Ag₃FO₄S [P4̄3m], under biaxial strain of -3.6% in the (001) plane, other dimensions fixed; hybrid DFT (HSE06); theoretical band gap 2.55 eV
Co₂MoTi₃ [P3̄m1]; PET-OMat-S (machine-learned potential); elastic constant C44 85.08 GPa; Poisson's ratio (Hill average) 0.315; longitudinal speed of sound in a polycrystal 6.126 km/s; transverse speed of sound in a polycrystal 3.187 km/s; elastic Debye temperature 441.2 K